First-principles data

We ran DFT (PBEsol) on Li2PbHfSe4 [Pmm2] and found that its lattice constant a is 3.887 Å, its lattice constant b is 5.400 Å, its lattice constant c is 8.709 Å, its density is 6.500 g/cm³, its mean distance to the nearest neighbour is 2.689 Å and its shortest distance from Se to its first shell of neighbours is 2.624 Å.